[DFT-PBE] hafnium tungsten oxide HfWO4 (No. 65), (010) surface plane, film 3.5 angstroms in thickness: work function = 4.71 eV
[DFT-PBE] Ta2VC3 (P-3m1), (10-10) surface, 10.8 Å film: work function = 4.18 eV
[DFT-PBE] vanadium rhenium silicide VReSi4, (100) surface slab, thickness ≈ 8 Å, indexed as {001} in the underlying tetragonal cell, Ga substituted for the outermost Si: work function = 3.57 eV
[DFT-PBEsol] hcp Y(11-20) (No. 194), film 5.4 angstroms in thickness: work function = 2.94 eV [experimental value: Y (hcp, P63/mmc): work function = 3.1 eV (polycrystal)]
[WC] ordered Hf0.5Ti0.5Si(010) (No. 11), film 3.7 angstroms in thickness: work function = 3.97 eV
[DFT-PBE] NbRu2Al (Fm-3m), (110) surface, 6.6 Å film: work function = 4.50 eV
[DFT-PBEsol] Mn-Fe compound MnFe3 (No. 166), (11-20) surface plane, film 4.8 angstroms in thickness (remark: doubtful): work function = 4.63 eV
[DFT (LDA)] NbFeCoSi (F-43m), (110) surface, 4.1 Å film: work function = 4.19 eV
[r2SCAN+rVV10] ordered W0.5Mo0.5Te2 (No. 31), 2D sheet, 2L: work function = 4.69 eV
[DFT (LDA)] rock-salt InN(001) (No. 225), film 11.6 angstroms in thickness: work function = 4.59 eV
[DFT-PBEsol] Fe-Ni compound Fe3Ni2 (No. 12), (110) surface plane, film 3.8 angstroms in thickness: work function = 4.62 eV
[rev-vdW-DF2] W-Pt compound WPt (No. 51), (001) surface plane, film 5.0 angstroms in thickness: work function = 5.34 eV
[DFT-PBEsol] NbSiC2(11-20) (No. 156), film 4.8 angstroms in thickness: work function = 4.32 eV
[DFT-PBEsol] NiAsP(010) (No. 29), film 16.7 angstroms in thickness: work function = 4.74 eV
[DFT (LDA)] W-Re compound WRe, (010) surface slab, slab thickness ca. 9 Å, Miller indices {110} referred to the underlying cubic lattice: work function = 5.22 eV
[DFT (LDA)] Mo (Im-3m), (001) surface, 7.8 Å film: work function = 4.28 eV [experimental value: work function = 4.4 eV (single crystal, (001) face)]
[LAK] GeBi2Se4 (No. 160), 2D sheet, 2L (remark: doubtful): work function = 5.87 eV
[DFT-PBE] Hf-W compound HfW (No. 65), (100) surface plane, film 11.7 angstroms in thickness: work function = 3.72 eV
[optB88-vdW] HfZrCN(11-20) (No. 156), film 9.6 angstroms in thickness: work function = 3.85 eV
[DFT-PBE] zirconium tin sulfide ZrSnS4, Ga on the Sn site in a sheet, 25% Ga doping: work function = 6.69 eV
[r2SCAN+rVV10] Cr2In (I4/mmm), (110) surface, 10.6 Å film: work function = 4.74 eV
[DFT (LDA)] W(111), film 5.5 angstroms in thickness: work function = 4.47 eV [experimental value: work function = 4.3 eV (single crystal, (111) face, thermionic emission)]
[DFT-PBE] t-Te(0001), film 9.9 angstroms in thickness: work function = 4.47 eV [experimental value: Te (A8, P3121): work function = 4.76 eV (photoelectric)]
[DFT-PBE] L10 PtPd(101) (No. 123), film 13.5 angstroms in thickness: work function = 5.42 eV